Calculated properties

HfZrO4 (space group Cmmm), neutral O vacancy (next to 2 Hf and 1 Zr), 24-atom cell by GGA-PBE -> average outward relaxation of the first-neighbor shell around the defect -0.015 angstrom, maximum host-atom displacement 0.072 angstrom
H4NF (space group P63mc), neutral H vacancy (site 1 of 2), 36-atom cell by r²SCAN -> average outward relaxation of the first-neighbor shell around the defect 0.106 angstrom, maximum host-atom displacement 0.238 angstrom
vacancy-ordered double perovskite Rb2SnCl6 (space group Fm-3m), neutral Cl-on-Sn antisite, 36-atom cell by GGA-PBEsol -> average outward relaxation of the first-neighbor shell around the defect -0.002 angstrom, maximum host-atom displacement 0.318 angstrom
tantalum carbide (space group P6_3mc), neutral V_{Ta} defect (site 2 of 3), 36 atoms/cell by GGA-PBEsol -> average outward relaxation of the first-neighbor shell around the defect 0.186 angstrom, maximum host-atom displacement 0.397 angstrom